| Crystal | Symmetry | Case | Method | Remark | Result |
|---|---|---|---|---|---|
| monoclinic hafnium oxide | - | Sr_Hf–C_O, charge +2, at a 3-fold site of O, C1 symmetry, local vibrational mode: the 3rd highest of 3, mostly of atoms other than the defect's C | r2SCAN meta-GGA | its lab check passed, but had no case like this; may lie within the host's longitudinal optical band | harmonic isotope shift ν(¹³C) − ν(¹²C) for substitution of the defect C atom -3.5 1/cm |
| diamond cubic silicon | - | N_i–Sb_Si, charge 0, Cs symmetry, local vibrational mode: the 3rd highest of 3, mostly of atoms other than the defect's N | r2SCAN meta-GGA | - | harmonic ¹⁴N → ¹⁵N isotope shift for the defect N atom -1.8 1/cm; change in harmonic wavenumber when one silicon-28 atom 1.79 Å from the defect's nitrogen is replaced by silicon-30 -9.5 1/cm |
| α-quartz SiO2 | P3221 | Sn on Si's site next to interstitial H, charge -1, C1 symmetry, local vibrational mode: the highest of 2, mainly a stretch of O-H | r2SCAN meta-GGA | rough, as the stretch pulls hard on its neighbours | harmonic frequency shift on replacing the defect's hydrogen with deuterium -853.0 1/cm; harmonic isotopic frequency ratio ω_H/ωD (D substituted for the H atom of the defect) 1.367; harmonic isotopic shift on replacing ¹⁶O with ¹⁸O at a site 0.99 Å from the defect's H -11.4 1/cm |
| 4H-silicon carbide | - | C_Si–B_Si, 4H polytype, charge +1, C1 symmetry, local vibrational mode: the 5th highest of 5 found about its light atoms, mostly of atoms other than the defect's C and B, in a phonon gap | r2SCAN meta-GGA | its lab check passed, but had no case like this; the structure may be metastable in r2SCAN; the structure changed as it relaxed; further local modes may be missing | ¹¹B→¹⁰B isotope shift of the harmonic frequency for the defect's B atom 1.8 1/cm |
| beta-silicon nitride | - | C_Si–C_Si, charge +1, Cs symmetry, local vibrational mode: the 3rd highest of 5, in a phonon gap | r2SCAN meta-GGA | its lab check passed, but had no case like this | change in harmonic wavenumber when both of the defect's carbon-12 atoms are replaced by carbon-13 -5.5 1/cm |